r²SCAN run on Ho₃(SeO₃)₄F in No. 186 finished: bulk over shear modulus = 1.71, longitudinal sound speed = 4.37 km/s, transverse sound speed = 2.50 km/s, mean sound speed = 2.78 km/s, Debye temperature = 332 K, minimum lattice thermal conductivity = 0.84 W/(m K)
r²SCAN run on Ta₄GeB in No. 124 (remark: metallic, and in good metals electrons carry most of the heat) finished: bulk over shear modulus = 1.57, longitudinal sound speed = 5.39 km/s, transverse sound speed = 3.16 km/s, mean sound speed = 3.50 km/s, Debye temperature = 422 K, minimum lattice thermal conductivity = 1.1 W/(m K)
r²SCAN run on Ba₅Mg₃ in No. 123 (remark: metallic, and in good metals electrons carry most of the heat) finished: bulk over shear modulus = 1.42, longitudinal sound speed = 2.76 km/s, transverse sound speed = 1.66 km/s, mean sound speed = 1.84 km/s, Debye temperature = 150 K, minimum lattice thermal conductivity = 0.25 W/(m K)
r²SCAN+U run on CaCo₃(CO₃)₄ in No. 1 finished: bulk over shear modulus = 3.12, longitudinal sound speed = 6.81 km/s, transverse sound speed = 3.23 km/s, mean sound speed = 3.63 km/s, Debye temperature = 497 K, minimum lattice thermal conductivity = 1.6 W/(m K)
r²SCAN run on PuOsB₄ in No. 55 (remark: metallic, and in good metals electrons carry most of the heat) finished: bulk over shear modulus = 1.22, longitudinal sound speed = 6.31 km/s, transverse sound speed = 3.95 km/s, mean sound speed = 4.35 km/s, Debye temperature = 595 K, minimum lattice thermal conductivity = 1.7 W/(m K)
r²SCAN run on Mg₂InPN₄ in No. 31 finished: bulk over shear modulus = 1.87, longitudinal sound speed = 7.84 km/s, transverse sound speed = 4.38 km/s, mean sound speed = 4.88 km/s, Debye temperature = 636 K, minimum lattice thermal conductivity = 1.8 W/(m K)
r²SCAN run on Ba4ZnAl3 in Pmm2 (remark: metallic, and in good metals electrons carry most of the heat) finished: bulk over shear modulus = 2.09, longitudinal sound speed = 3.14 km/s, transverse sound speed = 1.70 km/s, mean sound speed = 1.89 km/s, Debye temperature = 169 K, minimum lattice thermal conductivity = 0.33 W/(m K)
r²SCAN run on LiMgIrO4 in Imma finished: bulk over shear modulus = 1.82, longitudinal sound speed = 5.39 km/s, transverse sound speed = 3.04 km/s, mean sound speed = 3.38 km/s, Debye temperature = 453 K, minimum lattice thermal conductivity = 1.3 W/(m K)